RPBE on rescaled r2SCAN geometries run on Si2Ta [P6_222], self-supporting film (orientation (10-11), thickness 0.78 nm), 20-atomic-layer slab with two Si-terminated surfaces, each cleaved 0.67 Å above the underlying Si layer (remark: this method missed its lab check on elements' work functions) finished: work function = 4.91 eV
B3LYP-D4/C-PCM run on second intermediate in the aqueous cleavage of the Ge-Ge bond of Ge(GeH3)(OH)2-GeH3 (a cluster model of germanium) by water, 4 further explicit waters, in pure water, associative path; at this point: with the bond broken and a new group on the center finished: Ge-Ge distance (bond to the leaving group) = 4.027 Å
HSE06//r2SCAN+rVV10 run on initially bare α-Al2O3(1-102), after replacing 6.6 O per nm² by S, in-plane supercell area: 1.22 nm2 (remark: a rebuilt layer, which a real surface needn't reach) finished: shift of the vacuum level from the unmodified surface (against the potential deep in the slab) = 1.60 eV
r2SCAN+rVV10 run on (001) facet of monoclinic HfO2 hydroxylated to 7.6 bridging OH sites per nm², band of the bend of OH bonded to two Hf (the highest in wavenumber of 3 such; 3 modes per cell) at the reacting site before the step O-H* + MoO2Cl2 → O-MoO2Cl* + HCl, slab model with a cell area of 1.1 nm² (remark: not checked against measurements) finished: infrared intensity (per cell, field normal to the surface) = 2.5 km/mol
r²SCAN run on amorphous In-Ga-Zn oxide (In:Ga:Zn = 1:3:6), Ga atom (bonded to 4 O; 2.40 Å from the defect) at interstitial H (charge -1; as a hydroxyl; nearest metals Zn at 2.4 Å, Ga at 2.4 Å, Zn at 2.5 Å, Zn at 2.6 Å and Ga at 2.6 Å) (remark: not checked against measurements; a learned potential made the glass; metals trap two of the electrons, and in HSE06 such forms are almost never as stable as charge +1; includes a lasting rearrangement of the glass; without the cell's charged background, about 0.2 eV higher per unit of positive charge; with the core hole its sign may differ) finished: initial-state Ga 1s binding-energy shift (relative to its element's mean in the defect-free film) = -0.14 eV, initial-state Ga 1s binding-energy shift (relative to the same atom without the defect) = 0.05 eV
r²SCAN run on a Si vacancy with added 3 H near the interface of SiO2 on Si0.75Ge0.25(001) strained to Si, 3.5 Å into the Si0.75Ge0.25 from interface 1 (remark: one site in one model; a nearby site is lower; a lower state of another sort isn't counted; not checked against measurements) finished: binding energy (positive if bound) relative to 3 separate atoms of interstitial H 8.3 Å into the Si0.75Ge0.25 (Fermi level at the CBM of Si0.75Ge0.25) = 5.63 eV
r²SCAN run on additional titanium atom in the amorphous Ga2O3 matrix, in charge state +4, mean value across supercells (remark: a learned potential made the glass) finished: Bader charge of Ti (at the start of migration) = 2.34 e, net spin moment (at the start of migration) = 0.0 μB, distance from Ti to its nearest atom (at the start of migration) = 1.81 Å, strain energy of the glass (at the start of migration) = 9.13 eV
TASK on r2SCAN geometries run on InAlP2 (P-4m2) with Si on 6.25% of the In sites (6.8×10²⁰ cm⁻³), ordered alloy, periodic array of neutral dopants, at the undoped r2SCAN lattice, no spin-orbit coupling (remark: the same calculation in HSE06 missed its lab check; the band edge that is followed isn't the host's outermost in this method) finished: calculated change in the band gap (undoped host with as many electrons in jellium) = -0.033 eV